quadruple perovskite BiMn7O12 (Cm) by r²SCAN -> first-neighbor distance r(Mn–O) 1.91 Å, first-neighbor distance r(Bi–O) 2.37 Å